Compound	Symmetry	Case	Method	Remark	Result
CoNi5	Cmmm, No. 65	-	DFT-PBEsol	-	longitudinal speed of sound in a polycrystal 6.407 km/s; transverse speed of sound in a polycrystal 3.500 km/s; elastic Debye temperature 532.5 K
Al3Cu3NbTa	P4mm, No. 99	ε_biax = +3% in the (001) plane	PET-OMAD-S (machine-learned potential)	without LO-TO splitting	highest zone-center phonon 313 cm⁻¹
Bi2FLuO4	C2/m, No. 12	-	PBE0	-	theoretical band gap 4.1 eV
CuIrRhSi	F-43m, No. 216	-	DFT-r2SCAN	-	formation energy -0.5 eV per atom